First-principles data

| formula | space group | system | functional | remark | result |
|---|---|---|---|---|---|
| V2CN | P4/mmm | -2.4% biaxial strain in the (110) plane | LDA | - | softest optical mode frequency at q = 0 (negative if unstable) 167.4 cm-1 |
| Al4Se3S | P3m1 | - | r2SCAN+D3(BJ)-ATM | - | softest optical mode frequency at q = 0 (negative if unstable) 20.77 cm-1; mean high-frequency relative permittivity 5.717 |
| WSe2 | - | two-dimensional (2D) nanosheet | SevenNet-l3i5 (machine-learned potential) | - | softest optical mode frequency at q = 0 (negative if unstable) 128.4 cm-1 |
| GeSb2SeTe3 | Imm2 | - | PET-OMAD-S (machine-learned potential) | - | softest optical mode frequency at q = 0 (negative if unstable) -103.3 cm-1 |
| Cd3Hg3Zn2Se8 | Cmm2 | +2.4% biaxial strain in the (001) plane | PET-OMat-S (machine-learned potential) | - | softest optical mode frequency at q = 0 (negative if unstable) 22.12 cm-1 |
| ZrTi7N4 | Cm | - | GFN1-xTB (tight binding) | doubtful: it relaxed to a cell whose proportions differ from the given one's by over 8% | softest optical mode frequency at q = 0 (negative if unstable) 120.9 cm-1 |
| SnGe3Si2P8 | Pm | - | MACE-MPA-0 (machine-learned potential) | - | softest optical mode frequency at q = 0 (negative if unstable) -123.7 cm-1 |
| cubic perovskite PbZrO3 | - | - | PBEsol | - | softest optical mode frequency at q = 0 (negative if unstable) -133.5 cm-1 |